Calculated properties

1. YGa3In2N6 (#156): PBEsol volume 14 A^3/atom
2. Si5C4Ge (#44), -2.25% biaxial strain in the (001) plane: PET-OMat-S (machine-learned potential) volume 12 A^3/atom
3. NbTaN2 (#174): rev-vdW-DF2 volume 11 A^3/atom
4. AlBAs2 (#115): PBE volume 19 A^3/atom
5. AlSc3N4 (#6), -2% biaxial strain in the (010) plane: PBE volume 13 A^3/atom
6. Al2YLaO6 (#121), -1% biaxial strain in the (001) plane: PBE volume 11 A^3/atom
7. WMoO6 (Cmm2), started as Cmm2 (form 1): PBE volume 14 A^3/atom
8. NbSiCSn (#156): PBE volume 18 A^3/atom